We ran binary-encounter-Bethe (BEB) theory on Hartree-Fock orbitals with an ωB97M-V threshold on gaseous HCN (name: hydrogen cyanide) (remark: not checked against measurements) and found that its electron energy at the peak of the ionization cross section is 84 eV. When an O atom (bonded to 2 In and 1 Ga; 3.66 Å from the defect) at an O vacancy (charge +2; the missing O was bonded to 2 In and 1 Zn; nearest metals Zn at 2.1 Å, In at 2.4 Å, In at 2.4 Å, Zn at 3.0 Å and In at 3.3 Å) in In-Ga-Zn oxide (amorphous, 5:1:6 metal atomic ratio) is calculated with LAK on r2SCAN geometries (remark: such values missed their lab check; a learned potential made the glass; includes a lasting rearrangement of the glass), the quadrupole coupling C_Q of ¹⁷O is 3.67 MHz. We ran hybrid DFT (HSE06) on Zn-doped puckered SnS monolayer, Zn on the Sn sublattice, free-standing (remark: the defect holds the carrier little better than the perfect sheet does; an unsure charge correction; such values missed their lab check) and found that its transition level above valence band (+2/0) is 0.10 eV, its transition level below conduction band (+2/0) is 2.13 eV and its transition level relative to the vacuum level (+2/0) is -5.11 eV. When the reaction MoO(acac)2(OH)* + H* → MoO(acac)2* + H2O* on Mo(321) (acac: acetylacetonate) is calculated with r2SCAN+rVV10//rev-vdW-DF2 (remark: the same calculation in rev-vdW-DF2 missed its lab check; a lower path, on which other bonds change too, may exist; only an estimate, as no saddle converged), the activation barrier from the separately adsorbed reactants is 3.07 eV. We ran scalar-relativistic LDA on a pair of neutral B and Cr atoms in vacuum (CM-frame energies, classical scattering off the repulsive wall of the lowest electronic state found) (remark: not checked against measurements) and found that its momentum-transfer cross section (at 100 eV) is 1.75 Å², its momentum-transfer cross section (at 300 eV) is 0.992 Å², its momentum-transfer cross section (at 1000 eV) is 0.424 Å² and its momentum-transfer cross section (at 3000 eV) is 0.168 Å². When a surface C atom (bonded to 3 H, and to C of the adsorbate; 0.3 Å below the adsorbate-free surface's top heavy atom) beside reacted benzaldehyde (turned into C8H9O (with CH3 from the slab, on Si)) on α-cristobalite SiO₂(101) surface with 2.4 OSi(CH3)3 and 2.4 OH groups per nm² (θ = 0.61 nm⁻²) is calculated with r2SCAN+rVV10 (remark: one of several forms of this termination; other products may be lower), the bond length C-H is 1.09 Å and the bond length C-C (to the adsorbate) is 1.53 Å. We ran rev-vdW-DF2 with HSE06 band edges on P on S's site in 3R-MoS2 (R3m) (on the 3a site with 3 Mo neighbours at a mean 2.40 Å, with the pure elements as reservoirs) (remark: not checked against measurements) and found that its formation energy with Fermi level in mid gap is 1.15 eV and its most stable charge with Fermi level in mid gap is -1 e. We ran r2SCAN + a Boltzmann size-effect model on eta2-CuAl (C2/m) ((101) top surface, current in that plane and perpendicular to [010], single crystal with fully diffuse surfaces) (remark: not checked against measurements; its bulk resistivity comes from a calculation that missed its lab check) and found that its square-wire resistivity at 295 K (5 nm wide) is 30.7 μΩ cm, its square-wire resistivity at 295 K (10 nm wide) is 17.9 μΩ cm and its square-wire resistivity at 295 K (20 nm wide) is 11.4 μΩ cm. We ran DFT (LDA) on zinc blende GaN with Er on 16.7% of the cation sites (stress-free, one quasi-random Ga40Er8N48 cell) (remark: not checked against measurements) and found that its energy relative to the wurtzite phase is 39.3 meV per formula unit. We ran optB88-vdW//r2SCAN+rVV10 on the reaction N-H* + Hf(MeCp)2Me(OMe) → N-Hf(MeCp)2Me* + MeOH (Hf(MeCp)2Me(OMe) = methoxo(methyl)bis(methylcyclopentadienyl)hafnium) at a full inhibitor layer of acetylacetone (enol) (bound by Hacac + NH2* → C5H7O2* + NH3; 3.4 per nm²), less one molecule per cell, on amorphous Si3N4 with 4.3 NH2 and 4.3 NH per nm² (1.16 nm² cell) (remark: not checked against measurements; its edge-sharing tetrahedra may be unusually reactive; one patch of a glass that a learned potential made; the slab has a lower form) and found that its reaction energy (from the separated reactants to the separated products) is 1.39 eV. We ran rev-vdW-DF2 on the reaction AlH3I* → AlH3* + I* on Al-terminated γ-TiAl(110) and found that its Al-I distance in the transition state (breaking bond) is 3.05 Å, its magnitude of the transition state's imaginary frequency (rigid slab) is 44 cm-1, its net Bader charge on the adsorbate in the transition state is -1.79 e and its zero-point correction to the forward barrier is -0.03 eV. We ran r2SCAN on r2SCAN+rVV10 geometries on a C atom (in CO2; bonded to 2 O, and to Si of the surface) of reacted CO2 (inserted into a surface Si-Si bond) on Si(100)-(2×1):H,OH with one of each on every dimer and all OH along the same edge of the row (θ = 0.85 nm⁻²) (remark: other products may be lower) and found that its Bader charge of C (ground state) is 1.02 e. We ran transition-state theory on rev-vdW-DF2//r2SCAN+rVV10 on the reaction Ru(tmm)(CO)3 → Ru(tmm)(CO)2* + CO* (Ru(tmm)(CO)3 = tricarbonyl(trimethylenemethane)ruthenium) at a full inhibitor layer of 2,2,6,6-tetramethyl-3,5-heptanedione (enol) (bound by Hthd → C11H19O2* + ½ H2; 1.9 per nm²), less one molecule per cell, on clean Ru(0001) surface (1.57 nm² slab cell, gas phase at 10 Pa) (remark: not checked against measurements; the inhibitors move aside, over an unknown barrier; with estimated vibrations) and found that its log10 of the net rate per site in s⁻¹, ignoring competing reactions (150 °C) is 4.2, its log10 of the net rate per site in s⁻¹, ignoring competing reactions (250 °C) is 4.2 and its log10 of the net rate per site in s⁻¹, ignoring competing reactions (350 °C) is 4.1. We ran RPBE//rev-vdW-DF2 on the surface reaction SiCl₂CH₂CHCH₂_ads → SiClCH₂CHCH₂_ads + Cl_ads on NiSi(111), Ni/Si termination (remark: not checked against measurements; the surface itself rearranges) and found that its reaction energy (each species adsorbed separately) is -0.58 eV. When an In atom (neighbours O at 2.13, 2.16, 2.16 and 2.26 Å; H at 2.32 Å; nearest metal In at 3.20 Å; 2.0 Å from the defect) at an O vacancy holding one H (charge 0; as H on metal; the missing O was bonded to 3 In; nearest metals In at 2.0 Å, In at 2.3 Å, In at 2.5 Å, In at 3.0 Å and In at 3.5 Å) in In-Ga-Zn oxide (amorphous, 3:2:1 metal atomic ratio) is calculated with DFT (r2SCAN) (remark: not checked against measurements; a learned potential made the glass; it may ionize in a larger cell; this method's Ga and In couplings were 30 to 70% too small in two measured radicals; the isotropic part lacks core polarization; this form is never the stable one in HSE06), the isotropic ¹¹⁵In hyperfine coupling is 1641 MHz, the principal ¹¹⁵In hyperfine value (smallest in size) is 1605 MHz, the principal ¹¹⁵In hyperfine value (middle in size) is 1610 MHz and the principal ¹¹⁵In hyperfine value (largest in size) is 1708 MHz. When an In atom (bonded to 5 O; 3.64 Å from the defect) at an O vacancy holding one H (charge +1; as H on metal; the missing O was bonded to 1 In, 1 Ga and 2 Zn; nearest metals Ga at 1.9 Å, In at 2.2 Å, Zn at 2.3 Å, Zn at 2.5 Å and Zn at 3.6 Å) in InGaZnO₄ quenched into the amorphous state at 270 K ps⁻¹ is calculated with LAK on r2SCAN geometries (remark: such values missed their lab check, which had only other elements; a learned potential made the glass; includes a lasting rearrangement of the glass; the sign means little, as η is near 1), the quadrupole coupling C_Q of ¹¹⁵In is -174 MHz.